optB88-vdW//rev-vdW-DF2 predicts that COOH* → CO* + OH* on the Si-terminated C49-TiSi2(021) surface (a < c < b) (remark: the same calculation in rev-vdW-DF2 missed its lab check) has an activation barrier from the adsorbed reactant of 0.80 eV.